Calculated properties

* (110)-oriented Y₃AlO₆ surface (Cmc2₁), O-terminated, with Y, O and Al beneath, from the bulk band edges: DFT-r2SCAN E_vac − E_CBM 0.36 eV
* (110)-oriented AgAlTeSe surface (I2₁2₁2₁), Se-terminated, with AgAl beneath, from the bulk band edges: DFT-HSE06 E_vac − E_CBM 4.01 eV
* Ba2YCu5S6 (C2/m), (10-1) surface, ending in Cu over 2 S, from the bulk band edges: DFT-HSE06 E_vac − E_CBM 3.64 eV
* Cu₃V₂O₉(O₂) (C2/m), (100) face, O-terminated, with 2 O and O beneath, from the bulk band edges: DFT-r2SCAN E_vac − E_CBM 7.51 eV
* (0001)-oriented SnGeO₃ surface (R-3), Sn-terminated, with 3 O beneath, from the bulk band edges: DFT-HSE06 E_vac − E_CBM 2.30 eV
* (001)-oriented C₂H₄LiO₅P surface (P2₁/c), H-terminated, with H (out of HO), O (out of HO), H, C, half a plane of O, P, half a plane of O, C, H (out of HO), O (out of HO), LiO and H beneath, from the bulk band edges: DFT-HSE06 E_vac − E_CBM 0.89 eV
* (0001)-oriented ordered W₀.₅Mo₀.₅Se₂ surface (P-6m2), Se-terminated, with Mo beneath, from the bulk band edges: r²SCAN+rVV10 E_vac − E_CBM 4.05 eV
* (110)-oriented Cu₂CdGeTeSe₃ surface (Cm), terminated by half a plane of Te, with Cu beneath, from the bulk band edges: r²SCAN+rVV10 E_vac − E_CBM 5.21 eV
* (110)-oriented Y₃TaO₇ surface (Cmcm), terminated by half a plane of O, with 3 O beneath, from the bulk band edges: DFT-HSE06 E_vac − E_CBM 2.56 eV
* (100)-oriented Eu₂PdH₄ surface (Pnma), terminated by half a plane of Eu₂H₂, with Eu, 3 H, Pd, Pd, 3 H, Eu and Eu₂H₂ beneath, from the bulk band edges: DFT-HSE06 (remark: The ionisation energy lies outside the usual range, so it may be wrong) E_vac − E_CBM 0.82 eV
* (120)-oriented Ga(NH₃)F₃ surface (Aem2), terminated by half a plane of H₄F₂, with N beneath, from the bulk band edges: DFT-HSE06 E_vac − E_CBM 2.55 eV
* (121)-oriented orthoferrite TmFeO₃ surface, O-terminated, with 2 O, O and O beneath, from the bulk band edges: DFT-HSE06 (remark: 4f levels left out) E_vac − E_CBM 3.64 eV
* (110)-oriented strontium pyroantimonate weberite surface, terminated by half a plane of O, with O and 2 O beneath, from the bulk band edges: DFT-HSE06 E_vac − E_CBM 4.13 eV
* Zr2Ru3Sb2 (R3m), (01-12) surface, ending in Ru over 2 Zr, from the bulk band edges: DFT-r2SCAN E_vac − E_CBM 2.93 eV
* (001)-oriented NaMo₆Cl₁₃ surface (P-1), Na-terminated, with Cl beneath, from the bulk band edges: DFT-HSE06 E_vac − E_CBM 2.82 eV
* (10-10)-oriented La₃CuSnSe₇ surface (P6₃), Se-terminated, with Se and La beneath, from the bulk band edges: r²SCAN+rVV10 E_vac − E_CBM 3.97 eV
* (010)-oriented ordered CdTe₀.₇₅Se₀.₂₅ surface (Pmm2), CdTe-terminated, with CdTe and CdSe beneath, from the bulk band edges: r²SCAN+rVV10 E_vac − E_CBM 4.50 eV
* (110)-oriented CuGaSnS₄ surface (I-4), terminated by half a plane of GaS₂, with CuSnS₂ beneath, from the bulk band edges: DFT-r2SCAN E_vac − E_CBM 4.82 eV
* (011)-oriented Li₃AuS₂ surface (Ibam), terminated by half a plane of Li, with S beneath, from the bulk band edges: DFT-HSE06 E_vac − E_CBM 2.73 eV
* (01-120)-oriented CdGa₄P₄S surface (R3m), CdGa₄P₄-terminated, with S beneath, from the bulk band edges: DFT-HSE06 E_vac − E_CBM 3.37 eV
* (11-1)-oriented zinc diselenite surface (C2/c), O-terminated, with Se beneath, from the bulk band edges: DFT-HSE06 E_vac − E_CBM 2.52 eV
* AgCuHgSiS4 (I-4), (112) surface, ending in S over AgCuHgSi, from the bulk band edges: DFT-r2SCAN E_vac − E_CBM 5.88 eV
* (01-12)-oriented BaSeF₆ surface (R-3m), F-terminated, with 2 F beneath, from the bulk band edges: DFT-r2SCAN E_vac − E_CBM 2.87 eV
* (10-11)-oriented CaMg₂As₂ surface (P-3m1), Mg-terminated, with As beneath, from the bulk band edges: DFT-HSE06 E_vac − E_CBM 2.14 eV
* Ga2SeS (P-3m1), (0001) surface, ending in Se over Ga, from the bulk band edges: DFT-HSE06 E_vac − E_CBM 3.57 eV
* InAlN2 (Pmc21), (110) surface, ending in InAlN2 over InAlN2, from the bulk band edges: DFT-HSE06 E_vac − E_CBM 3.38 eV
* (110)-oriented half-Heusler NbRuSb surface, NbRuSb-terminated, with NbRuSb beneath, from the bulk band edges: DFT-r2SCAN E_vac − E_CBM 3.80 eV
* (001)-oriented Sc₂GeS₄ surface (Pnma), Ge-terminated, with S and S beneath, from the bulk band edges: DFT-r2SCAN E_vac − E_CBM 3.93 eV
* CaFeO2Cl (C2/m), (10-1) surface, ending in Cl over FeO2, from the bulk band edges: DFT-HSE06 E_vac − E_CBM 3.29 eV
* (11-20)-oriented Cu₃TeS₃Cl surface (R3m), CuTeSCl-terminated, with Cu beneath, from the bulk band edges: DFT-r2SCAN E_vac − E_CBM 4.51 eV
* Cd(NH3)2B6O10N2H6 (Fdd2), (010) surface, ending in H over N, from the bulk band edges: DFT-HSE06 E_vac − E_CBM 1.05 eV
* Ir4Ge5 (P-4c2), (100) surface, ending in Ge over Ge and Ge, from the bulk band edges: DFT-r2SCAN E_vac − E_CBM 4.43 eV